DFT results

r2SCAN predicts that Mg4S2SeTe [P3m1] has a calculated band gap of 2.06 eV.
WC predicts that SnSi3O8 [Fmm2] (under 1 GPa) has a V/N of 20.0 Å3/atom.
PBE+D4 gives CaSe2 [I4/mmm] a V/N of 25.9 Å3/atom.
TPSS gives AlRuLa2O6 [P4/mmm] a density of electronic states g(E) within roughly 0.2 eV on either side of the Fermi level of 0.365 states/eV per atom and a max. atomic spin moment ms of 0.001 Bohr magnetons.
PBE gives Cu2Se [Fm-3m] (lattice parameters set to Cu2S values) an average nearest-neighbor distance of 2.417 angstrom and an avg. NN distance at the Se site (8 neighbors) of 2.417 angstrom.
Stillinger-Weber (force field) predicts that a 2D form of MoWS2Se2 (uniaxially strained by +0.8% along a shortest lattice vector) (remark: without LO-TO splitting) has a top zone-centre optical mode of 466 cm-1.
rVV10 predicts that W4S3Te5 [P3m1] has a formation enthalpy of -0.26 eV per atom.
LAK predicts that In4P2AsSb [R3m] (biaxially strained by +1.6% in the (0001) plane, cell otherwise fixed) has an E_strain of 5.565 meV/atom and an average in-plane stress (tensile positive) of 1.936 GPa.